First-principles data

Within DFT-r2SCAN, HfO(ClO2)2 in I212121, orthorhombic is found to have a formation energy of -1.13 eV per atom. Li8BaCd in C2/m was studied in r2SCAN+rVV10, where its largest atomic moment equals 0.07 μB, its magnetisation equals 0.01 T and its size of the spin polarisation at Fermi level equals 16 %. Sr3Ag4Te in R-3m, rhombohedral was studied in r2SCAN+rVV10, from the Fermi surface, where its mean plasma frequency equals 3.70 eV. Within r2SCAN+rVV10, ZnAl2SiP4 in Pmn21, orthorhombic is found to have a formation energy of -0.55 eV per atom.